Calculated properties

* 4H-SiC (P63mc), F on C's site, 4H polytype, charge 0, spin 1/2, on the quasi-cubic site of C, about Cs symmetry, nucleus: Si with 4 C at 1.88 to 1.89 Å, 2.87 Å from the atom with the most spin, mean of 2 alike: HSE atomic spin population (Voronoi partitioning) 0.008 electrons, l = 0 projected spin population in the atom's PAW sphere 0.002 electrons, Np↑ − Np↓ in the atom's PAW sphere 0.002 electrons
* Si (silicon), nickel-aluminum pair (Niᵢ–Al_Si), charge 0, spin 1/2, about Cs symmetry, nucleus: Si with 1 Ni at 2.31 Å, 3 Si at 2.34 to 2.37 Å and 1 Al at 2.56 Å, 2.31 Å from the atom with the most spin, mean of 2 alike: r²SCAN on HSE06 geometries atomic spin population (Voronoi partitioning) 0.085 electrons
* low quartz (silica), oxygen-arsenic pair (Oᵢ–As_Si), charge 0, spin 1/2, about C1 symmetry, nucleus: Si with 4 O at 1.61 to 1.62 Å, 3.02 Å from the atom with the most spin: HSE atomic spin population (Voronoi partitioning) 0.000 electrons
* monoclinic hafnia (P2₁/c, monoclinic), hydrogen-lanthanum pair (Hᵢ–La_Hf), charge -1, spin 1/2, about C1 symmetry, nucleus: Hf with 7 O at 2.07 to 2.27 Å, 3.15 Å from the atom with the most spin: PBEsol on HSE06 geometries (remark: this charge is never the stable one) atomic spin population (Voronoi partitioning) 0.160 electrons